DFT results

Rh<sub>4</sub>CdZnO<sub>8</sub> in No. 216 by HSE06@PBE -> calculated smallest direct gap 2.395 eV
ordered AlP<sub>0.5</sub>As<sub>0.5</sub> in No. 160 by RPBE -> hole mass (harmonic mean over directions) 0.297 m_e
ordered Si<sub>0.5</sub>Ge<sub>0.5</sub>O<sub>2</sub> in No. 113 by LDA -> hole mass (harmonic mean over directions) 1.310 m_e
LuSeF in No. 166, fixed LuSF cell by PBEsol -> mean distance to the nearest neighbour 2.468 Å, mean distance from the Se site to its 4 nearest neighbours 2.674 Å